Simulation summary

## Ca3Rh4Sn4 (space group I-43m)
anisotropic Eliashberg theory in PBEsol results
critical temperature within the anisotropic Migdal–Eliashberg formalism: 0.0 K

## B2KO6Ta (space group R-3)
DD-r2SCANH with spin-orbit coupling results
theoretical bandgap: 6.87 eV

## Ga2S3 (space group Imm2)
DFT-r2SCAN results
low-frequency dielectric constant: 9.0
experimental value: Ga2S3 (γ, F-43m): static permittivity = 7.5 (298 K, infrared reflectivity)

## AgGaSe4Sn (space group I-4)
DFT-HSE06 results
theoretical minimum direct band gap: 1.85 eV

## F3NaTl2 (space group I4/mmm)
r2SCAN+rVV10 results
formation enthalpy: -2.19 eV per atom

## Sr2GaPb (space group Amm2)
DFT-r2SCAN results
magnetic moment: 0.00 Bohr magnetons per atom

## Ba3GeS5 (space group Pnma)
r2SCAN+rVV10 results
D_calc: 4.34 g/cm3
E_hull (compound itself excluded from the hull): -8 meV atom⁻¹
cohesion energy: 4.81 eV per atom
experimental value: density = 4.329 g/cm³ (orthorhombic, single crystal, calculated from lattice parameters, X-ray)

## Ga4P4Se3S13 (space group P1)
r2SCAN+rVV10 results
conduction-band effective mass: 1.05 mₑ

## O2Pt (space group Pnma), temperature: 300
DFT-r2SCAN results
lattice thermal conductivity along the most conductive direction at 300 K (BTE, r2SCAN): 269.02 W/m·K
lattice thermal conductivity along the least conductive direction at 300 K (BTE, r2SCAN): 48.43 W/m·K
anisotropy factor κ_lat(max)/κ_lat(min) at T = 300 K from the BTE with the r2SCAN meta-GGA: 5.56
direction-averaged phonon thermal conductivity of the isotopically pure crystal at 300 K from the Boltzmann transport equation with r2SCAN: 137.39 W/m·K
mean phonon Γ/ω at 300 K (r2SCAN BTE): 0.2 %
fraction of the phonon thermal conductivity carried by interband tunneling at 300 K (r2SCAN BTE): 0.0 %

## H2NiRh (space group R-3m)
DFT-r2SCAN results
highest zone-centre vibrational wavenumber excluding the longitudinal-optical (LO) shift: 862 cm⁻¹
wavenumber of the softest optical phonon: 66 cm⁻¹
in-phase vibration frequency of H and its periodic replicas: 500 cm⁻¹

## BeLa (space group P6_3/mmc)
DFT-r2SCAN results
formation enthalpy: 0.01 eV per atom

## Be4MoRe (space group F-43m)
PBEsol with the coupling to phonons results
linear specific heat coefficient: 2.76 mJ/(mol K²)

## Er2Ge2O7 (space group C2/m)
DFT-HSE06 results
remark: 4f levels left out
theoretical minimum direct band gap: 5.98 eV

## As2NaSnZn4 (space group P-6m2)
DFT-r2SCAN results
volume per atom: 21.2 Å³ per atom

## KO6TeV (space group Pnma)
DFT-HSE06 results
theoretical bandgap: 3.48 eV

## ClSTi (space group Pmmn)
HSE06+D3 results
theoretical minimum direct band gap: 1.36 eV
D_calc: 3.19 g/cm3